{"compound": "Y2ZrS5", "space_group": "Cmcm", "method": "HSE06 hybrid DFT", "calculated E_g^dir [eV]": 2.63, "calculated band gap with SOC [eV]": 2.56}
{"compound": "Ga2RuBr8", "space_group": "C2/m", "method": "HSE06 hybrid DFT", "calculated E_g^dir [eV]": 2.83, "calculated band gap with SOC [eV]": 2.75}
{"compound": "potassium calcium uranium selenide (K3Ca2USe6)", "space_group": "C2/m, no. 12", "method": "HSE06 hybrid DFT", "calculated E_g^dir [eV]": 2.48}
{"compound": "TiSbPoO6", "space_group": "P312, no. 149", "method": "HSE06 hybrid DFT", "calculated E_g^dir [eV]": 0.58}